{"formula": "one Si atom filling a monovacancy 5.4 Å beneath the Cu(100) surface", "xc": "r2SCAN+rVV10 on rescaled rev-vdW-DF2 geometries", "remark": "the same calculation in rev-vdW-DF2 missed its lab check on pure metals", "E_f(Si_Cu) with respect to solid Si and Cu [eV]": -0.34}
{"formula": "single Cl_Si defect 4.5 Å beneath the Si-terminated IrSi(011) surface", "case": "indices refer to a cell with b < a < c", "xc": "BEEF-vdW on rescaled rev-vdW-DF2 geometries", "remark": "the same calculation in rev-vdW-DF2 missed its lab check on pure metals; a whole plane shifted sideways, so it may depend on the slab's size", "E_f(Cl_Si) vs. HCl(g) − 0.5 H₂(g) and solid Si [eV]": 4.36}
{"formula": "Al-terminated Al₃Ti(110) with one Al atom in the surface plane replaced by As", "xc": "BEEF-vdW on rescaled rev-vdW-DF2 geometries", "remark": "the same calculation in rev-vdW-DF2 missed its lab check on pure metals", "E_subst for As replacing Al, with μ(As) = E(AsH₃, gas) − (3/2)E(H₂, gas) and μ(Al) = E(solid Al) per atom [eV]": -1.61, "E_segr from a like site at 5.4 Å depth to this site (negative if exothermic) [eV]": -0.81}
{"formula": "one ruthenium atom incorporated in MnP-type RhSi at the silicon lattice site 4.2 Å below the (011) surface terminated by silicon", "case": "indices refer to a cell with b < a < c", "xc": "RPBE on rescaled rev-vdW-DF2 geometries", "remark": "the same calculation in rev-vdW-DF2 missed its lab check on pure metals", "E_f(Ru_Si) with respect to solid Ru and Si [eV]": 3.82}
{"formula": "RuAl(110) slab with one O atom substituted at the Ru site 4.2 Å below its Al/Ru-terminated surface", "case": "O shifts off the site during geometry optimization", "xc": "BEEF-vdW on rescaled rev-vdW-DF2 geometries", "remark": "the same calculation in rev-vdW-DF2 missed its lab check on pure metals", "substitution energy of O for Ru (O referenced to gas-phase H₂O minus H₂, Ru to solid Ru) [eV]": 2.66}
{"formula": "one Hf atom filling a monovacancy 5.2 Å beneath the Rh(110) surface", "xc": "BEEF-vdW on rescaled rev-vdW-DF2 geometries", "remark": "the same calculation in rev-vdW-DF2 missed its lab check on pure metals", "E_f(Hf_Rh) with respect to solid Hf and Rh [eV]": -2.56}
{"formula": "NbSi₂(101̄2) slab with one Pt atom substituted at the Nb site 3.3 Å below its Si-terminated surface", "xc": "r2SCAN+rVV10 on rescaled rev-vdW-DF2 geometries", "remark": "the same calculation in rev-vdW-DF2 missed its lab check on pure metals", "E_f(Pt_Nb) with respect to solid Pt and Nb [eV]": 1.22, "E_segr from a like site at 4.1 Å depth to this site (negative if exothermic) [eV]": -0.43}
{"formula": "Br in place of one Si atom 4.5 Å below the Si-terminated hexagonal MoSi2(10-11) surface", "xc": "r2SCAN+rVV10 on rescaled rev-vdW-DF2 geometries", "remark": "the same calculation in rev-vdW-DF2 missed its lab check on pure metals", "E_f(Br_Si) vs. HBr(g) − 0.5 H₂(g) and solid Si [eV]": 4.56}
{"formula": "Si-terminated Mo₃Si(110) with one Si atom in the surface plane replaced by Mo", "xc": "rev-vdW-DF2", "remark": "this method missed its lab check on pure metals", "E_f(Mo_Si) with respect to solid Mo and Si [eV]": 2.67, "E_segr from a like site at 3.2 Å depth to this site (negative if exothermic) [eV]": 0.58}
{"formula": "N in place of one Zr atom 1.1 Å below the Si-terminated ZrSi2(021) surface", "case": "axes c < a < b, N relaxes off the site", "xc": "r2SCAN+rVV10 on rescaled rev-vdW-DF2 geometries", "remark": "the same calculation in rev-vdW-DF2 missed its lab check on pure metals; metastable, as a structure with a displaced host atom lies lower", "E_subst for N replacing Zr, with μ(N) = E(NH₃, gas) − (3/2)E(H₂, gas) and μ(Zr) = E(solid Zr) per atom [eV]": 3.70, "E_segr from a like site at 4.6 Å depth to this site (negative if exothermic) [eV]": -1.05}
{"formula": "one Pt atom filling a monovacancy 1.8 Å beneath the Ir(100) surface", "xc": "r2SCAN+rVV10 on rescaled rev-vdW-DF2 geometries", "remark": "the same calculation in rev-vdW-DF2 missed its lab check on pure metals; the real surface reconstructs, unlike this one", "E_f(Pt_Ir) with respect to solid Pt and Ir [eV]": 0.35, "E_segr from a like site at 3.8 Å depth to this site (negative if exothermic) [eV]": 0.18}
{"formula": "single Cu-for-Al substitution 2.1 Å under the mixed Al–Ni termination of NiAl(110)", "xc": "BEEF-vdW on rescaled rev-vdW-DF2 geometries", "remark": "the same calculation in rev-vdW-DF2 missed its lab check on pure metals", "E_f(Cu_Al) with respect to solid Cu and Al [eV]": 1.24, "E_segr from a like site at 4.2 Å depth to this site (negative if exothermic) [eV]": 0.15}
{"formula": "one Ru atom filling a monovacancy 4.6 Å beneath the W(100) surface", "xc": "RPBE on rescaled rev-vdW-DF2 geometries", "remark": "the same calculation in rev-vdW-DF2 missed its lab check on pure metals", "E_f(Ru_W) with respect to solid Ru and W [eV]": 0.57}
{"formula": "single I_Si defect 4.2 Å beneath the Si-terminated TaSi₂(101̄2) surface", "xc": "rev-vdW-DF2", "remark": "this method missed its lab check on pure metals", "E_f(I_Si) vs. HI(g) − 0.5 H₂(g) and solid Si [eV]": 3.53}
{"formula": "single Zr_Si defect 3.0 Å beneath the Si-terminated NiSi₂(111) surface", "xc": "RPBE on rescaled rev-vdW-DF2 geometries", "remark": "the same calculation in rev-vdW-DF2 missed its lab check on pure metals", "E_f(Zr_Si) with respect to solid Zr and Si [eV]": -0.20, "E_segr from a like site at 4.6 Å depth to this site (negative if exothermic) [eV]": -0.33}
{"formula": "single S_Si defect 6.1 Å beneath the Si-terminated CoSi₂(111) surface", "xc": "RPBE on rescaled rev-vdW-DF2 geometries", "remark": "the same calculation in rev-vdW-DF2 missed its lab check on pure metals; the thin clean slab is slightly more stable with its upper planes slid", "substitution energy of S for Si (S referenced to gas-phase H₂S minus H₂, Si to solid Si) [eV]": 1.41}